DFT (LDA) run on Mg2HgZnSeTe3 (space group Cm) (remark: doubtful: it includes the strain energy of another functional's geometry) finished: Mg3ZnSeTe3–Hg3ZnSeTe3 mixing energy (Cm endmembers as reference) = 19.43 meV per atom